Computed values

γ-trisilicon tetranitride [Fd-3m] was studied in revPBE (remark: doubtful: it includes the strain energy of another functional's geometry), where its total energy with respect to the P31c structure equals 155.3 meV atom⁻¹.